Computed values

RPBE gives the W-on-Si substitutional defect at a C11b MoSi2 (112)/[1-10] symmetric tilt boundary (solute concentration per unit boundary area: 1.22 nm⁻²) (remark: not checked against measurements) a segregation energy relative to the equivalent site in bulk MoSi2 (negative if bound), most stable site of -2.36 eV.